DFT-r2SCAN run on AgAlGeTe4 (I-4), neutral vacancy on the Te sublattice (VTe) finished: change of the net moment by a vacancy = 0.00 μB
DFT-r2SCAN run on Pt5B2 (C2/c) finished: volume = 13.4 Å³ per atom
DFT-r2SCAN run on Ga2AlAsSe3 (P1) finished: shear modulus = 30 GPa, Young's modulus = 74 GPa
DFT-HSE06 run on ZrPtCd (P63/mmc) finished: calculated band gap = 0.00 eV